1. Sr2ZrRuO6 (P4/mmm): r²SCAN density of electronic states g(E) within roughly 0.2 eV on either side of the Fermi level 0.210 states/eV per atom, near-EF spin polarization -85.11 %, maximum spin magnetic moment on a single atom 1.573 μ_B
2. ZrSnTe4 (P-3m1): r2SCAN+rVV10 density of electronic states g(E) within roughly 0.2 eV on either side of the Fermi level 0.256 states/eV per atom
3. IrPtSi4 (R-3m), at a pressure of 2 GPa: revPBE density of electronic states g(E) within roughly 0.2 eV on either side of the Fermi level 0.201 states/eV per atom
4. FeCoB2 (Pmn21), -0.75% biaxial strain in the (001) plane: GGA-PBE density of electronic states g(E) within roughly 0.2 eV on either side of the Fermi level 0.605 states/eV per atom, near-EF spin polarization -66.24 %, maximum spin magnetic moment on a single atom 1.233 μ_B, strain energy Es 1.393 meV/atom, mean in-plane stress (negative in compression) -3.670 GPa
5. L10 PtZn: revPBE density of electronic states g(E) within roughly 0.2 eV on either side of the Fermi level 0.222 states/eV per atom, average Fermi velocity 11.10 10⁵ m/s
6. LaMn2Ni3 (P6/mmm): WC density of electronic states g(E) within roughly 0.2 eV on either side of the Fermi level 0.820 states/eV per atom, near-EF spin polarization -11.76 %, maximum spin magnetic moment on a single atom 2.941 μ_B
7. Au2Te2Se, sheet, on the lattice of Bi2Te2Se: LDA (VWN) (remark: doubtful) density of electronic states g(E) within roughly 0.2 eV on either side of the Fermi level 0.609 states/eV per atom
8. FeNiB2 (Pmc2_1), under biaxial strain of +2.25% in the (001) plane, other dimensions fixed: revPBE (remark: doubtful) density of electronic states g(E) within roughly 0.2 eV on either side of the Fermi level 0.202 states/eV per atom
9. TaNb2N3 (P-6m2), +1.5% biaxial strain in the (0001) plane: LDA density of electronic states g(E) within roughly 0.2 eV on either side of the Fermi level 0.112 states/eV per atom, strain energy Es 11.68 meV/atom, mean in-plane stress (negative in compression) 11.65 GPa
10. SrBi2TiO6 (P4/mmm): LDA density of electronic states g(E) within roughly 0.2 eV on either side of the Fermi level 0.837 states/eV per atom, near-EF spin polarization 82.09 %, maximum spin magnetic moment on a single atom 1.721 μ_B
11. CdGe2SnO5 (P3m1), on the lattice of ZnGe2SnO5: r2SCAN+rVV10 density of electronic states g(E) within roughly 0.2 eV on either side of the Fermi level 0.112 states/eV per atom
12. InAlPSb (P3m1), +1% (10-10) biaxial strain: PW91 density of electronic states g(E) within roughly 0.2 eV on either side of the Fermi level 0.075 states/eV per atom, strain energy Es 1.905 meV/atom, mean in-plane stress (negative in compression) 0.995 GPa
13. InAlSb2 (Cm), +1% biaxial strain in the (100) plane: r²SCAN density of electronic states g(E) within roughly 0.2 eV on either side of the Fermi level 0.411 states/eV per atom
14. Ce3Al (Pm-3m): r²SCAN density of electronic states g(E) within roughly 0.2 eV on either side of the Fermi level 2.648 states/eV per atom, average Fermi velocity 1.449 10⁵ m/s
15. ordered Hf0.5Ti1.5N (Amm2), under biaxial strain of +1% in the (010) plane, other dimensions fixed: GGA-PBEsol density of electronic states g(E) within roughly 0.2 eV on either side of the Fermi level 0.490 states/eV per atom, strain energy Es 4.191 meV/atom, mean in-plane stress (negative in compression) 5.234 GPa
16. TaNb2C3 (Immm), -2% biaxial strain in the (001) plane: r²SCAN density of electronic states g(E) within roughly 0.2 eV on either side of the Fermi level 0.312 states/eV per atom, strain energy Es 19.44 meV/atom, mean in-plane stress (negative in compression) -14.24 GPa